DFT results

| formula | space group | case | method | remark | result |
|---|---|---|---|---|---|
| Sc2InGaO6 | P-6m2 | at 3 GPa | PBEsol | - | volume change -1.610 % |
| WTe2 (tungsten ditelluride) | - | ultrathin sheet, in-plane strain: +0.5%, biaxial | PBE | - | strain energy 0.707 meV per atom; mean normal membrane stress (tension positive) 0.623 N/m |
| HfNi3Si3Ge | Pm, No. 6 | - | PET-OMat-S (machine-learned potential) | - | ΔHf -0.39 eV per atom |
| CeAgCuGe2 | I-4m2, No. 119 | +1% biaxial strain in (001), no Poisson relaxation | PBE | - | net magnetization 0.15 Bohr magnetons per atom |
| ordered In1.5Ga0.5O3 | R3, No. 146 | - | PW91 | - | computed min. direct gap 1.251 eV |
| OsO2 (osmium dioxide) | P4_2/mnm, No. 136 | - | PBE | - | near-Fermi-level density of states (DOS, window half-width ≈ 0.2 eV) 0.467 states/eV per atom |
| Nb2TiVO8 | Pmmm | - | PBEsol | - | computed band gap 0.00 eV |
| MgZnSiO4 | Imma | +1.2% uniaxial strain along [010] | r2SCAN | - | strain energy 1.065 meV per atom; uniaxial tensile stress (negative in compression) 3.076 GPa |
| MnZnSeTe | P3m1 | - | PET-OMat-S (machine-learned potential) | not the ground state | lowest q = 0 optical phonon frequency ν_opt (minus sign if imaginary) 52.75 cm^-1 |
| LaCeO3 | P3m1 | +1.6% biaxial strain in the (0001) plane | PBEsol | - | net magnetization 0.20 Bohr magnetons per atom |
| Pb2SnGeS4 | - | ultrathin sheet | LDA | - | ΔHf -0.45 eV per atom |
| ordered Ta0.4Nb0.6N | R-3m, No. 166 | - | PET-OMat-S (machine-learned potential) | - | compression modulus 279 GPa |